r²SCAN+rVV10 run on clean (110)-oriented GaAs surface, C atom (in C2H6N; bonded to 3 H and N; one of 2 alike) of the adsorbed product of the step SiMe3(NMe2) → SiMe3* + NMe2*, coverage 0.74 × 10¹⁴ cm⁻² (remark: the product may have lower forms) finished: smallest bonded C–H distance = 1.09 Å, maximum C–H bond length = 1.10 Å, r(C-N) = 1.45 Å, vertical distance above the highest heavy atom of the adsorbate-free surface = 2.4 Å
LAK run on A15 Mo3Sn (Pm-3n) (remark: not checked against measurements) finished: ballistic-limit conductance per cross-sectional area, current crossing the (001) plane = 0.773 ×10¹⁵ S/m², ballistic-limit conductance per cross-sectional area, current crossing the (110) plane = 0.756 ×10¹⁵ S/m², ballistic-limit conductance per cross-sectional area, current crossing the (111) plane = 0.759 ×10¹⁵ S/m², average Sharvin conductance per unit area over all plane orientations = 0.763 ×10¹⁵ S/m²